First-principles data

According to GGA-PBE, Ti2NbHfSi4 (Pmmm) (under 5 GPa pressure) has a density of states within about 0.2 eV of the Fermi level of 0.552 states/eV per atom.